Within vdW-DF-C09, AlAs₁₀GaIn₈ (Cm) (remark: doubtful: it includes the strain energy of another functional's geometry) is found to have a formation energy of -0.22 eV/atom.

P substituting for O (3-fold site) in Hf3TiO8 (P-43m) (1 in 16) was studied in optB88-vdW, where its net spin moment of the cell equals 0.999 μB and its largest spin moment on one atom equals 0.276 μB.

Within SCAN+rVV10, CsK₂Lu₄O₂P₄Rb (Amm2) (remark: doubtful: it includes the strain energy of another functional's geometry) is found to have an energy of mixing from RbKLu2P2O and CsKLu2P2O in the I4mm structure of 1.518 meV/atom.

Within optB88-vdW, neutral antisite Al on the As sublattice (Al_As) (site 6 of 6) in Al₂As₃Ga (Pm) (24-atom supercell, referenced to the pure elements) (remark: doubtful: it includes the strain energy of another functional's geometry) is found to have a formation energy of 2.85 eV.

Ag₂Ca₂Ge₂La (R-3m) was studied in r²SCAN, where its volume equals 24.5 Å³/atom.

The (110) surface of ScCoPtGa (F-43m) (6.5 Å film) was studied in r²SCAN, where its calculated band gap equals 0.00 eV.

A neutral Ag monovacancy (V_Ag) (next to 3 Ag, 2 S and 1 Te) in Ag₂STe (Pc) (32-site supercell) was studied in PBEsol, where its mean outward shift of the defect site's first shell of neighbours equals -0.161 Å and its largest shift of a host atom equals 0.717 Å.

Cd substituting for Y (Cd_Y) in perovskite GaO₃Y (Pnma) (substitution level 1/8) was studied in HSE06, where its calculated widest gap near the Fermi level equals 4.354 eV, its calculated gap between filled and empty levels equals 0.725 eV, its net spin moment of the cell equals 1 μB and its largest spin moment on one atom equals 0.363 μB.

Within HSE06, As substituting for Al in Ti3AlC (Pm-3m) (25% As) is found to have a density of states within about 0.4 eV of the Fermi level of 0.456 states/eV per atom.

Within PBEsol, a neutral Si-on-Sn antisite (next to 4 Sn) in SiSn (P2/m) (24-atom cell, Sn-rich) is found to have a formation energy of -0.44 eV.

Within HSE06, a (100)-oriented Ga₂InP₂Sb surface (Imm2) (d_slab = 8.1 Å) is found to have a calculated smallest direct gap of 1.474 eV.

Cs6K4CuAgSb4 (P2/m) was studied in PBEsol, where its formation energy equals -0.40 eV/atom.

a (10-11)-oriented Fe₆Ga surface (R-3m) (d_slab = 10.2 Å) was studied in r²SCAN, where its density of states within about 0.2 eV of the Fermi level equals 0.540 states/eV per atom, its spin polarisation near the Fermi level equals -39.68 % and its largest spin moment on one atom equals 3.059 μB.

A sheet of HfTeSe4 (C2/m) (1 layer) was studied in r²SCAN (remark: doubtful), where its electron effective mass equals 0.17 m_e.

A neutral Se-on-S antisite in RbAg2PS2Se2 (C2) (32-atom cell, from the pure elements) was studied in PBEsol, where its formation energy equals 0.31 eV.

Within SevenNet-l3i5 (machine-learned potential), Tl4Cr2F2I5Cl (C2/m) is found to have a highest zone-centre vibration of the computed cell of 472.4 cm⁻¹ and an energy of mixing from Tl2CrFCl3 and Tl2CrFI3 in the Immm structure of 1.019 meV/atom.

HgINO₃ (Pnma) was studied in rVV10, where its volume equals 20.3 Å³/atom.

Within PBEsol+DMFT, a (11-20)-oriented BiO₆Ru₂ surface (P-31m) (d_slab = 5.2 Å) is found to have a largest lasting moment of a d shell in the paramagnet of 0.926 μB, a largest instantaneous moment of a d shell of 1.787 μB and a mass enhancement of the quasiparticles of 2.087.

Within optPBE-vdW, SrPdNiAl5 (Imm2) (remark: doubtful: it includes the strain energy of another functional's geometry) is found to have a formation energy of -0.58 eV/atom.

Within HSE12s, Ca₂Co₃O₈ (C2/m) is found to have a density of states within about 0.4 eV of the Fermi level of 0.000 states/eV per atom and a largest spin moment on one atom of 1.072 μB.

Neutral antisite Al on the Mo sublattice (Al_Mo) in Al₃Mo₂Zn₉ (P-3m1) (42-site supercell) was studied in HISS, where its density of states within about 0.4 eV of the Fermi level equals 0.174 states/eV per atom.

a (100)-oriented Co₅Ti surface (Cmmm) (d_slab = 3.5 Å) was studied in r2SCAN+SOC (remark: doubtful), where its calculated band gap equals 0.00 eV.

Within LDA, the (010) surface of Rb2TiF5 (Immm) (12.6 Å film) (remark: doubtful: it includes the strain energy of another functional's geometry) is found to have a surface energy of 0.54 J/m2.

Within PBEsol, a (100)-oriented AgCa₂Pd₂ surface (Immm) (d_slab = 8.9 Å) is found to have a density of states within about 0.2 eV of the Fermi level of 0.319 states/eV per atom.

Within rVV10, TaMoS4 (Pc) (remark: without LO-TO splitting) is found to have a highest zone-center phonon of 381 cm-1.

Within r²SCAN, a (100) slab of EuC₂ (europium dicarbide) (I4/mmm) (d_slab = 7.6 Å) is found to have a density of states within about 0.2 eV of the Fermi level of 1.692 states/eV per atom, a spin polarisation near the Fermi level of 93.78 % and a largest spin moment on one atom of 6.762 μB.

a (100)-oriented Pt₃Ti surface (I4/mmm) (d_slab = 3.9 Å) was studied in r²SCAN, where its mean distance to the nearest neighbour equals 2.564 Å, its distance between the film's outermost nuclei equals 2.064 Å and its shortest distance between two atoms equals 2.529 Å.

Within vdW-DF2, neutral antisite Sc on the Y sublattice (Sc_Y) (site 3 of 4) in ScSe₇Y₄ (Cm) (36-site supercell) is found to have a density of states within about 0.4 eV of the Fermi level of 0.308 states/eV per atom.

a (11-20)-oriented Co₂Ni₇ surface (P-31m) (d_slab = 6.4 Å) was studied in HSE12 (remark: doubtful: the run may have ended in a false, metastable or unconverged electronic or spin state), where its density of states within about 0.2 eV of the Fermi level equals 0.210 states/eV per atom, its spin polarisation near the Fermi level equals 19.50 % and its largest spin moment on one atom equals 2.202 μB.

Within WC, I substituting for Cl (I_Cl) (site 3 of 4) in Cl₄Sr (P-1) (substitution level 1/24) is found to have a substitution energy of -0.27 eV.

Te substituting for Cl in KO2Cl (Cmcm) (1 in 8) was studied in HSE06, where its substitution energy equals -1.47 eV.

Within PET-MAD-S 1.6 (machine-learned potential), HgAsP (P3m1) is found to have a volume of 24.9 Å³/atom.